First-principles data

r²SCAN-D4//ωB97X-D3(BJ) predicts that gaseous SnMe3(vinyl) (name: trimethyl(vinyl)tin) (remark: not checked against measurements) has a vertical ionization energy of 8.85 eV and an adiabatic ionization energy (AIE) of 8.29 eV.